Calculated properties

Tl<sub>3</sub>AsS<sub>4</sub> [Pnma, no. 62] / r2SCAN+rVV10 / total magnetic moment per atom 0.00 μB per atom
Cs<sub>2</sub>PdBr<sub>4</sub> [P4<sub>2</sub>/mnm, no. 136] / r2SCAN+rVV10 / E<sub>f</sub> -1.36 eV/atom
Tm<sub>5</sub>Pd<sub>2</sub>Tl [I4/mcm, no. 140] / r²SCAN / density 10.68 g/cm3 / decomposition energy ΔE<sub>d</sub> (compound minus competing phases) 7 meV/atom / DOS(E<sub>F</sub>) 0.97 per eV per atom
Ni<sub>4</sub>BiSb<sub>3</sub> [Pmm2, no. 25], (001) surface / RPBE / H adsorption energy (RPBE) -0.14 eV / energy of adsorption of CH<sub>3</sub> (GGA-RPBE) 1.06 eV / RPBE ΔΔE_ads (H − CH<sub>3</sub>) -1.20 eV